At the r2SCAN level, Na4Ag (I4_1/a, tetragonal) shows an imaginary part of the interband dielectric function at 0.5 eV of 64, an imaginary part of the interband dielectric function at 0.75 eV of 50, an imaginary part of the interband dielectric function at 1 eV of 21, an imaginary part of the interband dielectric function at 1.25 eV of 9.8, an imaginary part of the interband dielectric function at 1.5 eV of 5.0 and an imaginary part of the interband dielectric function at 2 eV of 1.9.

At the r²SCAN+U level, lithium cuprate (Immm, orthorhombic) shows an energy above hull (E_hull) of 0.0 meV/atom and a theoretical density of 3.74 g/cc. Experimentally, it has a density of 3.68 g/cm³ (single crystal, X-ray diffraction).